DFT results

* NaI (Fm-3m), -4.5% uniaxial strain along [111], other dimensions held: GGA-PBE electron effective mass 0.26 m_e
* cubic Cu3AsS4 (P-43m): GGA-PBEsol density 4.798 g/cm³, mean distance to the nearest neighbour 2.354 Å, lattice constant a 5.146 Å, mean distance from the As site to its 4 nearest neighbours 2.499 Å [experiment: Cu3AsS4 (enargite, Pmn21): density 4.45 g/cm³ (natural mineral)]
* GaInAsSb (P3m1): DFT-LDA density 5.728 g/cm³, mean distance to the nearest neighbour 2.530 Å, lattice constant a 4.261 Å, lattice constant c 7.028 Å, mean distance from the In site to its 4 nearest neighbours 2.662 Å
* tetragonal Mo6PtAl (P-4m2): LAK (remark: doubtful: it includes the strain energy of another functional's geometry) formation energy -0.1 eV/atom